Simulation summary

We ran r2SCAN+D3(BJ) on ZrMo3S4Se2Te2 in P1 (remark: doubtful: the cell and its end members may not have kept one structure) and found that its formation energy referenced to the Cm phases of Mo2S2SeTe and Zr2S2SeTe is 68.05 meV/atom.